Computed values

Au2Pd2Ni3La2 (Fmm2) | HSE06 hybrid DFT (remark: doubtful: the cell and its end members may not have kept one structure) | ΔE_mix vs. Fmmm La2Ni3Pd4 and Fmmm La2Ni3Au4 -23.51 meV/atom